adsorbed SiH$_{2}$Cl$_{2}$ on an unsupported MoS$_{2}$ monolayer (non-dissociative adsorption, θ = 0.72 nm⁻²) was studied in RPBE-D3//r2SCAN+rVV10 (remark: not checked against measurements), where its ΔE$_{ads}$ (negative means binding) equals -0.36 eV. polar orthorhombic (Pca21) ZrO2 with Si on 6.25% of the cation sites (stress-free, one quasi-random Zr30Si2O64 cell) was studied in r2SCAN+rVV10, where its average Bader charge of Si equals 3.30 e, its average Bader charge of Zr equals 2.69 e and its average Bader charge of O equals -1.36 e. Within HSE06 + Boltzmann transport with a constant mean free path, PdIn [Pm$\bar{3}$m] (structure optimized with r2SCAN) (remark: the same calculation in r2SCAN missed its lab check) is found to have a n$_{H}$(295 K) from the magnitude of the mean Hall coefficient of 9.32 ×10²² cm⁻³ and a Hall mobility per nm of mean free path at 295 K of 0.736 cm²/(V s). Within optB88-vdW//r2SCAN+rVV10, the reaction SiMe3(NMe2) → SiMe3* + NMe2* (SiMe3(NMe2) = (dimethylamino)trimethylsilane) on bare Pt(111) (1.07 nm² cell) (remark: r2SCAN+rVV10 missed its lab check on barriers; its electronic state is in doubt) is found to have an energy barrier with respect to the adsorbed state of 1.00 eV and an energy of the transition state with respect to the separated reactants of -0.31 eV. Within r2SCAN ΔSCF on r2SCAN+rVV10 geometries, a C atom (bonded to 3 H and C; one of 2 alike) of intact adsorbed acetone on bare Pnma-NiSi(010) (shortest cell edge along b) (adsorbed at an areal density of 0.89/nm²) (remark: not checked against measurements; the thin slab distorts; the surface is metastable, as it has a lower form) is found to have a core-level C 1s binding-energy shift (relative to C bonded to 3 H and C in gaseous acetone, after adding the adsorbate-free surface's work function) of -2.19 eV, an initial-state part of the C 1s shift (relative to C bonded to 3 H and C in gaseous acetone, after adding the adsorbate-free surface's work function) of 0.16 eV and a final-state (screening) part of the C 1s shift (relative to C bonded to 3 H and C in gaseous acetone, after adding the adsorbate-free surface's work function) of -2.35 eV. Si (Fd-3m) with As on 1.85% of the Si sites (9.2×10²⁰ cm⁻³) (periodic array of neutral dopants, at the undoped r2SCAN lattice, no spin-orbit coupling) was studied in HSE06 on r2SCAN geometries (remark: this method missed its lab check), where its theoretical ΔE$_{g}$ on doping (host-like band edges) equals -0.029 eV. Within RPBE//r2SCAN+rVV10, the etch step (*Si)(*SiH)2SiH + HF(g) + H2O(g) → (*Si)(*SiH)SiHF + *SiH2 + H2O(g) (HF breaking the Si-Si chain bond, with H2O as the proton's relay) on hydrogen-terminated silicon (110) with one Si-H bond per top-layer atom (simulation cell of 1.25 nm²) (remark: not checked against measurements) is found to have a total binding energy of the two coadsorbed reactants relative to the free molecules and surface (negative if bound) of -0.26 eV, a reaction energy from separated reactants to separated products of 0.31 eV, a reaction energy from separated reactants to adsorbed products of 0.29 eV and an E$_{des}$ of the gaseous product of 0.03 eV. A substitutional cobalt impurity at the cadmium site in zinc blende CdS was studied in r2SCAN with HSE06 band edges (remark: a further charge may be stable; this method missed its lab check), where its most positive stable charge state equals 1 e and its lowest stable charge state equals 0.00 e.